Computed values

cubic BaZrO3 in Pm-3m / HSE06 / static dielectric constant κ: 55.1 [lab value: static permittivity 43 (ceramic, at 1 MHz)]